DFT results

1. bare m-ZrO2(-111) surface, surface Zr atom (bonded to 6 O, and to N of the adsorbate; 0.8 Å below the adsorbate-free surface's top heavy atom) beside intact adsorbed SiMe3(NHSiMe3), adsorption density 0.75 nm⁻²: HSE06 ΔSCF on r2SCAN+rVV10 geometries (remark: its lab check passed, but had no case like this; its calibration, in a metal, may not carry over; at best metastable, as a reacted form is lower; less sure for a transition metal in a compound) E_B(Zr 3d5/2) (adsorbate-free surface E_vac = 0, calibrated to one experimental line) 186.69 eV